| Compound | Case | Theory | Remark | Log10 of the binding constant at 25 °C |
|---|---|---|---|---|
| reaction [Ga(H2O)6]³⁺ + C4H4O5²⁻ ⇌ [Ga(C4H4O5)(H2O)3]⁺ + 3 H2O in aqueous solution | ligand, in any protonation state: L-malate | DLPNO-CCSD(T)/CBS//B3LYP-D4 plus ωB97M-V/SMD solvation with no outer waters | the same calculation in ωB97M-V/SMD missed its lab check; the method's mean absolute error on like measurements is 9.5 log units | 27.3 |
| complex formation step [IrCl5(H2O)]²⁻ + Cl⁻ ⇄ [IrCl6]³⁻ + H2O in aqueous medium | - | PBE0-D3(BJ)/SMD//B3LYP-D4 with no outer waters | the same calculation in ωB97M-V/SMD missed its lab check; the method's mean absolute error on like measurements is 8.8 log units | -0.6 |